* Al2O3 on Al0.25Ga0.75N(0001), O atom (bonded to 2 Al at 1.82 to 1.83 Å and 1 Ga at 1.95 Å; 2.5 Å from the defect's centre; 1.0 Å into the amorphous Al2O3 from the interface at the Ga face (0001) of Al0.25Ga0.75N) at an O vacancy (charge +1; spin moment 1 μB; 3.0 Å into the amorphous Al2O3 from the interface at the Ga face (0001) of Al0.25Ga0.75N) in a stack: PBEsol ΔSCF on HSE06 geometries (remark: atoms' shifts narrowly missed their lab check; one small model of the interface; the glass has partly ordered) initial-state term of the O 1s XPS chemical shift, measured from the mean peak position within the amorphous Al2O3 layer of the model without the defect 0.56 eV, O 1s binding energy shift arising from final-state effects, relative to the average line inside the amorphous Al2O3 in the absence of the defect -0.68 eV
* SiO2 film on the GaN(1-100) substrate, O atom (bonded to 1 Si at 1.60 Å and 1 Ga at 1.84 Å with an angle of 124°; 3.5 Å from the defect's centre; 0.7 Å into the amorphous SiO2 from the interface) at an N vacancy with added 2 H (charge 0; spin moment 1 μB; 0.3 Å into the amorphous SiO2 from the interface) in a stack: PBEsol ΔSCF on HSE06 geometries (remark: atoms' shifts narrowly missed their lab check; one small model of the interface; atoms move off their sites; a lower structure may be missing) ΔE_B^initial(O 1s) vs. the same atom without the defect 0.05 eV, contribution of final-state screening to the oxygen 1s XPS shift compared with the same atom without the defect -0.08 eV
* SiO2(101) (α-cristobalite, single SiOH: 4.9 nm⁻²), O atom (in C4H10AlO3; bonded to O and C; accepting an H bond from O) of the adsorbed product of the step O-AlEt2* + O3 → O-AlEt(CH2CH2-OOOH)* (earlier: AlEt3 monomer binds at O-H and loses Et as C2H6), surface concentration Γ = 0.61 nm⁻²: r²SCAN ΔSCF on r²SCAN+rVV10 geometries (remark: its lab check passed, but had no case like this; the product may have lower forms) initial-state O 1s chemical shift referenced to the substrate signal 1.43 eV
* clean hexagonal La2O3(0001), O atom (bonded to H and C, and to La of the surface; donating an H bond to O) of intact adsorbed hexafluoroacetylacetone (enol), surface concentration Γ = 0.83 nm⁻²: r²SCAN ΔSCF on r²SCAN+rVV10 geometries (remark: its lab check passed, but had no case like this; the substrate's O line converged slowly) initial-state O 1s chemical shift referenced to the substrate signal 2.42 eV